When La2Ir4ZnAs3 (P-4m2) is calculated with DFT-r2SCAN, the N(EF) is 0.41 per eV per atom. We ran DFT-r2SCAN on tetragonal Pt3ScCa2Ge4 (P-4m2) and found that its N(EF) is 0.47 per eV per atom. When orthorhombic RhY3Si2 (Pnma) is calculated with DFT-r2SCAN, the N(EF) is 0.48 per eV per atom. When trigonal In2Ag2MgBa (P-3m1) is calculated with DFT-r2SCAN, the N(EF) is 0.45 per eV per atom. When monoclinic La3AsN (C2/m) is calculated with r2SCAN+rVV10, the N(EF) is 0.46 per eV per atom. We ran DFT-r2SCAN on orthorhombic RhTi2Hf (Immm) and found that its N(EF) is 0.77 per eV per atom. When monoclinic Ga4Rh2Sr3 (C2/m) is calculated with DFT-r2SCAN, the N(EF) is 0.56 per eV per atom. We ran DFT-r2SCAN on orthorhombic Zn2RhHf (Pmmn) and found that its N(EF) is 0.35 per eV per atom. When monoclinic ordered Sc3SiTe1.5Se0.5 (C2/m) is calculated with DFT-r2SCAN, the N(EF) is 0.41 per eV per atom. When orthorhombic InMg2Ba3 (Cmmm) is calculated with DFT-r2SCAN, the N(EF) is 0.75 per eV per atom. We ran DFT-r2SCAN on ScAg2Zn6 (Immm) and found that its N(EF) is 0.36 per eV per atom. We ran DFT-r2SCAN on tetragonal La2SrSi2 (P4/mbm) and found that its N(EF) is 0.38 per eV per atom. When hexagonal SnZr4C2S (P-6m2) is calculated with DFT-r2SCAN, the N(EF) is 0.38 per eV per atom. We ran DFT-r2SCAN on Ca3Pd9B2Bi (P-3m1) and found that its N(EF) is 0.16 per eV per atom. When cubic SRO (Pm-3m) is calculated with DFT-r2SCAN, the N(EF) is 0.23 per eV per atom. We ran DFT-r2SCAN on Y2ScAg6 (C2/m) and found that its N(EF) is 0.50 per eV per atom. We ran DFT-r2SCAN on cubic AlNiFeNb (F-43m) and found that its N(EF) is 0.18 per eV per atom. We ran r2SCAN+rVV10 on orthorhombic AuY3Se2 (Immm) and found that its N(EF) is 0.76 per eV per atom. When rhombohedral NiCo3As12 (R-3) is calculated with DFT-r2SCAN, the N(EF) is 0.29 per eV per atom. We ran r2SCAN+rVV10 on orthorhombic C (carbon) (Fmmm) and found that its N(EF) is 0.008 per eV per atom. We ran DFT-r2SCAN on rhombohedral Ga2Co3Ti2 (R-3m) and found that its N(EF) is 0.30 per eV per atom. We ran DFT-r2SCAN on rhombohedral Co9Sc2Ca (R-3m) and found that its N(EF) is 0.84 per eV per atom. When FeCoP2 (Pmn21) is calculated with DFT-r2SCAN, the N(EF) is 0.24 per eV per atom. We ran DFT-r2SCAN on tetragonal Sn3GaAg4Sr2 (P-4m2) and found that its N(EF) is 0.43 per eV per atom. When monoclinic Bi2La4SbSe (P2/m) is calculated with r2SCAN+rVV10, the N(EF) is 0.31 per eV per atom. When orthorhombic In3Ag3Ba (Pmmn) is calculated with DFT-r2SCAN, the N(EF) is 0.36 per eV per atom. We ran DFT-r2SCAN on rhombohedral Rh3Mg2Sb2 (R3m) and found that its N(EF) is 0.19 per eV per atom. We ran DFT-r2SCAN on HfTi2C3 (P-3m1) and found that its N(EF) is 0.13 per eV per atom. When Zr3BS2 (C2/m) is calculated with DFT-r2SCAN, the N(EF) is 0.25 per eV per atom. When Y2PdGeSi (C2/m) is calculated with DFT-r2SCAN, the N(EF) is 0.37 per eV per atom. When Y4Ru3Ag (P4/mmm) is calculated with DFT-r2SCAN, the N(EF) is 0.41 per eV per atom. When tetragonal Bi2RhMg2 (I4_1/amd) is calculated with r2SCAN+rVV10, the N(EF) is 0.39 per eV per atom.